niobium cobalt germanide NbCoGe [F-43m, No. 216], neutral Co interstitial, simulation box of 48 atoms by mBEEF (remark: doubtful: the moment doesn't fit the electron count, so bands are partly filled on this k-mesh) => total magnetic moment per cell 2.557 Bohr magnetons, maximum local spin moment 1.587 Bohr magnetons
La-Cu-Zn-Al compound La2CuZn4Al3 [P-4m2, No. 115] by HSE06 => density of states within about 0.4 eV of the Fermi energy 0.402 states/eV per atom, G_VRH 42.83 GPa, modulus of elasticity (Hill average) 107.5 GPa, c11 133.3 GPa, c12 29.19 GPa, c13 55.92 GPa
Mn-Co-Al compound Mn4CoAl5 [P4/mmm, No. 123], (110) surface plane, 5.8 Å thick layer by PBEsol => magnetic moment 1.11 μB per atom
Ba3CaSn2O9 [P-3m1], neutral Ba vacancy (site 1 of 2), 30-atom cell by PBEsol => density of states within about 0.4 eV of the Fermi energy 0.958 states/eV per atom
LiH3SO [C2/m] by HSE06+D3 => density 1.405 g/cm^3, average nearest-neighbour interatomic distance 1.334 Å, lattice parameter a 7.750 Å, lattice parameter b 9.352 Å, c-axis lattice parameter 4.055 Å, interaxial angle β in the conventional cell 111.0 degrees
W2Mo2Si6GeC9 [Pm], close pair by r²SCAN => minimum Ge–Ge separation 3.103 Å
BaSrMg12Zn8 [P-6m2] by PBEsol (remark: doubtful) => density of states within about 0.4 eV of the Fermi energy 0.381 states/eV per atom
gallium scandium indium nitride Ga2ScIn3N6 [P1, No. 1] by PET-OMat-S (machine-learned potential) => G_VRH 62.19 GPa, modulus of elasticity (Hill average) 161.5 GPa, max. Γ phonon freq. (computed cell) 602.9 cm^-1, enthalpy of mixing ΔH_mix from the Imm2 end members GaIn2N3 and GaSc2N3 3.626 meV atom⁻¹, ν_VRH 0.299, longitudinal sound speed in the polycrystalline material 6.050 km/s
Ca4PdAg [P4/mcc], Ni substituting for Pd, 1 in 4 by PBEsol => ΔE_sub 1.46 eV
Ta-Rh-Al compound TaRhAl2 [P4/mmm, No. 123] by PBEsol+DMFT => calculated energy gap 0.00 eV
Pt8Al [I4/mmm], (100) surface, 8.3 Å film by PBEsol => vacuum work function 5.31 eV
cesium nickel chloride Cs2NiCl5 [I4mm, No. 107], neutral vacancy on the Cl sublattice (site 2 of 2), simulation box of 32 atoms by WC => calculated largest eigenvalue gap in the neighborhood of the Fermi level 0.422 eV, calculated highest occupied to lowest unoccupied eigenvalue gap 0.056 eV